Simulation summary

With rVV10, we obtain for β-acetonitrile (C₂H₃N) (at 1 GPa) a CBM effective mass of 1.10 m_e.

With HSE06 hybrid DFT, we obtain for KLiMnO₂ (space group C2/m, #12) (spins ferromagnetic) a CBM effective mass of 0.44 m_e.

Calculations on KTlO (space group C2/m, #12) with GLLB-SC yield a CBM effective mass of 0.49 m_e.

With HISS, we obtain for CH7P7O4 (space group Pc) a CBM effective mass of 2.54 m_e.

With r2SCAN+D3(BJ), we obtain for C₃H₅N₃O₈ (space group Cmc2₁, #36) (remark: doubtful) a CBM effective mass of 6.68 m_e.

Calculations on 24R-SiC (space group R3m) with LAK yield a CBM effective mass of 0.48 m_e. When SiC (α, wurtzite, P63mc) is measured, the electron mass is 0.6 m_e.

Calculations on Cd₄ZnS₅ (space group I-4m2, #119) with TASK yield a CBM effective mass of 0.22 m_e.

Calculations on K4OBr2 (space group I4/mmm) (+2% uniaxial strain along [110]) with vdW-DF-cx yield a CBM effective mass of 0.40 m_e.

Calculations on Ca₂NbN₃ (space group C2/c, #15) (-3% biaxial strain in the (010) plane, other dimensions held) with DFT (PBEsol) yield a CBM effective mass of 0.89 m_e.

With TASK, we obtain for BaSbH (space group P1, #1) (+3% biaxial strain in the (010) plane) (remark: doubtful) a CBM effective mass of 0.24 m_e.

Calculations on Na3Ag3Bi2 (space group R-3m) with r2SCAN meta-GGA (remark: doubtful) yield a CBM effective mass of 0.12 m_e.

Calculations on HfZrSnO₆ (space group P3m1, #156) with DFT (PBEsol) yield a CBM effective mass of 0.70 m_e.

Calculations on cesium lead iodide (CsPbI₃) (space group Cmcm, #63) (on the lattice of TlPbI3) with DFT (PBEsol) yield a CBM effective mass of 0.41 m_e.

Calculations on CdAl4P4Se (space group R3m) with r2SCAN meta-GGA yield a CBM effective mass of 0.35 m_e.

Calculations on SiSn (space group P3m1, #156) with r2SCAN meta-GGA yield a CBM effective mass of 0.14 m_e.

Calculations on PbRuO₃ (space group P2₁/m, #11) (at 8 GPa) with HSE06+D3 (remark: doubtful) yield a CBM effective mass of 0.99 m_e.

With r2SCAN meta-GGA, we obtain for Ca₂AsN₃ (space group Cmc2₁, #36) (remark: doubtful) a CBM effective mass of 0.92 m_e.

Calculations on Zn₂Sc₂S₂Se₃ (space group P-3m1, #164) with DFT-LDA yield a CBM effective mass of 0.43 m_e.

Calculations on BaCuBiS₃ (space group P2₁/m, #11) (-0.75% uniaxial strain along [010]) with r2SCAN meta-GGA (remark: doubtful) yield a CBM effective mass of 0.54 m_e.

With vdW-DF-C09, we obtain for Sr₃SiSe (space group Imma, #74) (remark: doubtful: the gap is so narrow that the bands may be inverted) a CBM effective mass of 0.16 m_e.

With HSE06 hybrid DFT, we obtain for Bi₂Ge₂O₇ (space group Fd-3m, #227) (+2.4% uniaxial strain along [001], other dimensions held) a CBM effective mass of 0.54 m_e.

Calculations on xenon (Xe) (space group Im-3m, #229) with MGGAC yield a CBM effective mass of 0.48 m_e.

With v2-sregTM, we obtain for Ge₂Sn₂STe₃ (space group P4mm, #99) (remark: doubtful: the gap is so narrow that the bands may be inverted) a CBM effective mass of 0.20 m_e.

Calculations on ZnN₆ (space group C2, #5) (-2% biaxial strain in the (001) plane) with r2SCAN meta-GGA (remark: doubtful) yield a CBM effective mass of 1.24 m_e.

With optB88-vdW, we obtain for LaGaSe₂ (space group Cm, #8) a CBM effective mass of 0.58 m_e.

With r2SCAN meta-GGA, we obtain for Mg₂LuSbO₆ (space group R3, #146) a CBM effective mass of 0.42 m_e.

Calculations on Cs₃TbF₆ (space group Fm-3m, #225) with PBEsol+U yield a CBM effective mass of 0.47 m_e.

With MGGAC, we obtain for AuAgS₄ (space group P2/c, #13) a CBM effective mass of 0.36 m_e.

Calculations on LaYTa2O8 (space group C2) with DFT (PBEsol) yield a CBM effective mass of 1.33 m_e.

Calculations on rhombohedral potassium niobate (-1.5% biaxial strain in the (11-20) plane) with DFT (PBEsol) yield a CBM effective mass of 0.45 m_e.

Calculations on K2ZnCl2Br2 (space group I4/mmm) with LDA+U yield a CBM effective mass of 0.44 m_e.

Calculations on Mo₄SeTe₇ (space group P3m1, #156) (-3.6% biaxial strain in the (0001) plane) with rev-vdW-DF2 (remark: doubtful: two programs disagree under rev-vdW-DF2) yield a CBM effective mass of 0.46 m_e.